{"formula": "W4Se5STe2", "sg": "P1", "xc": "LDA", "remark": "doubtful: it includes the strain energy of another functional's geometry", "ΔH_mix relative to W₂S₃Te (Cm) and W₂Se₃Te (Cm) [meV per atom]": 3.917}